We ran PBEsol on rhombohedral BiCsInK in R3m, #160 and found that its theoretical E_gap is 0.39 eV. When triclinic C5H4N2O3Se2 in P-1, #2 (at 3 GPa) is calculated with revPBE0, the theoretical E_gap is 3.51 eV.